We ran DFT (LDA) on AlGaN2 (space group P4/mmm) (remark: doubtful: it includes the strain energy of another functional's geometry) and found that its ΔE_mix vs. Fm-3m AlN and Fm-3m GaN is 36.40 meV atom⁻¹.